With DFT-r2SCAN, we obtain for a Mg–Sc defect pair (Mg_Si–Sc_Si) in 4H-SiC (4H polytype, charge -1, Cs symmetry, local vibrational mode: the 3rd highest of 3, mostly of atoms other than the defect's Mg, in a phonon gap) (remark: its lab check passed, but had no case like this; the ground state's spin is unsure) an isotope shift of the harmonic wavenumber (²⁶Mg in place of ²⁴Mg at the defect's Mg) of -1.1 cm-1 and an isotope shift of the harmonic wavenumber (¹³C in place of ¹²C at a C 2.10 Å from the defect's Mg) of -14.4 cm-1.
With PBEsol on r²SCAN geometries, we obtain for the recoil ejection of F from the surface of initially bare diamond(100), with symmetric dimers (2×1), then modified (added F: 15.8 per nm²) (F recoil perpendicular to and away from the surface, outermost site, 1 F–C surface bond, cell area 1.01 nm², 0 K) (remark: the same calculation in r2SCAN missed its lab check on differences between elements' cohesive energies) a frozen-atom removal energy (to take neutral F far away with every atom frozen) of 5.41 eV.
With HSE06 (partly with r²SCAN force constants) + T-matrix and Boltzmann transport, we obtain for Ge substituting for Zr (Ge_Zr) in monoclinic ZrO2 [P2_1/c] (with 1 × 10²⁰ cm⁻³ of charge-neutral defects) (remark: the same calculation in r2SCAN missed its lab check; the host's anharmonic force constants fit less well than usual) a mean phonon-defect scattering rate (1.5 THz) of 1.5 ns⁻¹, a mean phonon-defect scattering rate (2 THz) of 6.3 ns⁻¹, a mean phonon-defect scattering rate (3 THz) of 84 ns⁻¹, a mean phonon-defect scattering rate (4 THz) of 86 ns⁻¹, a mean phonon-defect scattering rate (6 THz) of 80 ns⁻¹ and a mean phonon-defect scattering rate (8 THz) of 120 ns⁻¹.
With ωB97M-V/SMD//B3LYP-D4, we obtain for In-O bond breaking in In(OH)2(H2O)-OSn(OH)3 by aqueous HF2⁻, as a cluster model of an oxide of In, Ga, Zn or Sn (IGZO, ITO and the like) (3 additional explicit waters, etchant concentration 1 mol/L, via initial coordination of the entering group to the metal) (remark: this method missed its lab check; includes the metal's uptake of water; the metal may hold too few waters; forms with a further bridge, which can be much lower, were left out) a Gibbs energy of the reactant complex relative to the separated reactants (25 °C) of -92.3 kJ/mol, a Gibbs energy of the first transition state relative to the separated reactants (In-F forms and H transfer, 25 °C) of -76.9 kJ/mol, a Gibbs energy of the first intermediate relative to the separated reactants (with the bond whole and a new group other than water on the metal, 25 °C) of -121.3 kJ/mol, a Gibbs energy of the second transition state relative to the separated reactants (In-F forms and In-O breaks, 25 °C) of -92.2 kJ/mol, a Gibbs energy of the second intermediate relative to the separated reactants (with the bond whole and a new group other than water on the metal, 25 °C) of -147.6 kJ/mol and a Gibbs energy of the third transition state relative to the separated reactants (In-O breaks, 25 °C) of -93.9 kJ/mol.
With r²SCAN+rVV10, we obtain for the etch step *YF + *O + HF(g) + HF(g) → *YF-F + *O-H + HF(g) (HF splitting its H-F bond over YF and O, with a second HF as the proton's relay) on fluorinated bixbyite Y2O3(111), with 3.1 bridging F per nm² (at a site with one Y that starts bonded to O at 2.21, O at 2.27, O at 2.30, O at 2.32, O at 2.34 and F at 2.40 Å, 1.94 nm² cell) a highest occupied level of the slab (before the step, relative to vacuum) of -6.08 eV, a lowest unoccupied level of the slab (before the step, relative to vacuum) of -1.84 eV, a highest occupied level of the slab (after the step, with any gaseous product gone, relative to vacuum) of -6.33 eV and a lowest unoccupied level of the slab (after the step, with any gaseous product gone, relative to vacuum) of -2.05 eV.
Calculations on a C–Ga defect pair (C_As–Ga_As) in GaAs (Cs geometry, charge q = -1) with RPBE at r²SCAN's lattice (remark: the structure may be metastable in r2SCAN; may depend on the cell's size and k-points) yield a mean distance from C to 4 Ga neighbours (for the defect's C) of 2.037 Å.
With LAK on r²SCAN geometries, we obtain for a Zn atom (bonded to 5 O; 3.17 Å from the defect) at interstitial H (charge -1; as H on metal; nearest metals Ga at 1.6 Å, In at 1.9 Å, Zn at 2.7 Å, Zn at 3.0 Å and Ga at 3.2 Å) in amorphous InGaZnO_x (In/Ga/Zn molar ratio 2/1/3) (remark: such values missed their lab check; a learned potential made the glass; usually not the lowest form at this charge) a quadrupole coupling C_Q of ⁶⁷Zn of 10.3 MHz.
With r²SCAN+rVV10, we obtain for the etch step *OH + *OH → *O + H2O(g) (H2O forming from OH and a neighbouring OH; once the site has reacted with 2 HCl) on bare α-Al2O3(1-102) (1.22 nm² cell) (remark: not checked against measurements; a better way to the gas may need less; the initial surface may have a lower form) an overall barrier (largest rise from any state to a later one, desorption included) of 4.06 eV.
With DFT (LDA), we obtain for polar orthorhombic (Pca21) HfO2 with Y on 6.25% of the cation sites and Ta on 6.25% of the cation sites ((001) film at 0% biaxial strain, one quasi-random Hf28Y2Ta2O64 cell, uniform polarization reversal through the tetragonal structure) (remark: the same calculation in r2SCAN+rVV10 missed its lab check; real films switch at far lower fields) an intrinsic coercive field from the path's steepest slope (forward) of 15.7 MV/cm and an intrinsic coercive field from the path's steepest slope (backward) of 16.3 MV/cm.
Calculations on the etch step (*NH)SiF(CH3)2 + HF(g) + NH3(g) → *NH2 + NH3(g) + SiF2(CH3)2(g) (HF breaking the last Si-N back bond, with NH3 as the proton's relay) on α-cristobalite SiO2(101) surface with 4.9 single silanols/nm² (periodic slab with a lateral area of 1.63 nm²) with HSE06-D3(BJ)//r²SCAN+rVV10 with a CCSD(T) cluster correction (remark: not checked against measurements) yield a reaction energy (from the separated reactants to the separated products) of -0.50 eV, a reaction energy (from the separated reactants to the adsorbed products, before desorption) of -1.20 eV and a desorption energy of both gaseous products of 0.70 eV.
With optB86b-vdW, we obtain for a bilayer of GaSe-type GaInSe2 (Se-In-Ga-Se from the bottom) on ZrSe2 in AbC CaaC stacking (sites lettered from the bottom, anions in capitals, strained to a common lattice) (remark: not checked against measurements) an electrostatic potential step (vacuum above minus below) of 351.5 mV.
Calculations on gaseous GaBr (name: gallium monobromide) with binary-encounter-Bethe (BEB) theory on G0W0 levels//ωB97X-D3(BJ) (remark: not checked against measurements) yield a total electron-impact ionization cross section at 70 eV of 7.96 Å², a total electron-impact ionization cross section at 100 eV of 7.45 Å², a total electron-impact ionization cross section at 200 eV of 5.75 Å², a total electron-impact ionization cross section at 500 eV of 3.47 Å² and a total electron-impact ionization cross section at 1000 eV of 2.17 Å².
With RPBE ΔSCF on r²SCAN+rVV10 geometries, we obtain for a surface Co atom (bonded to 9 Co, and to C and O of the adsorbate; level with the adsorbate-free surface's top heavy atom; one of 3 alike) beside intact adsorbed tricarbonyl(1,3-cyclohexadiene)ruthenium on clean (0001) surface of cobalt (θ = 1.19 nm⁻²) (remark: its lab check passed, but had no case like this; about the mean of a spin-split line) a core-level Co 2p3/2 binding-energy shift (relative to the substrate's own line) of -0.11 eV.
Calculations on *MoCl5 + *SiI3 → *MoCl4 + *SiClI3 on Si-terminated Mo5Si3(110) with harmonic transition-state theory on RPBE//rev-vdW-DF2 (remark: the saddle has no imaginary mode on a rigid slab; further bonds break past the saddle) yield a log10 of the forward rate constant in s⁻¹ (200 °C, per site at unit coverages) of 4.6, a log10 of the forward rate constant in s⁻¹ (300 °C, per site at unit coverages) of 5.9 and a log10 of the forward rate constant in s⁻¹ (400 °C, per site at unit coverages) of 6.8.
With DFT-HSE06, we obtain for N substituting for O (N_O) in rhombohedral LaAlO3 (μ_tot(q = +3) = 0 μB, μ_tot(q = +2) = 1 μB, q = +3 in a metastable atomic configuration) (remark: a lower electronic state was found; one charge is never the lowest (negative U); such values missed their lab check) a relaxation energy (charge +3, from the geometry of charge +2) of 1.41 eV.
Calculations on a Sc–Si defect pair (Sc_Hf–Si_Hf) in m-HfO2 (charge -2, spin 1/2, about C1 symmetry, nucleus: O with 1 Si at 1.68 Å, 1 Hf at 2.09 Å and 1 Sc at 2.15 Å, 1.68 Å from the atom with the most spin) with DFT-HSE06 yield a principal ¹⁷O hyperfine value (smallest in size) of -24.3 MHz, a principal ¹⁷O hyperfine value (middle in size) of -24.9 MHz, a principal ¹⁷O hyperfine value (largest in size) of -50.4 MHz and a core-polarization part of the isotropic ¹⁷O hyperfine coupling of 6.25 MHz.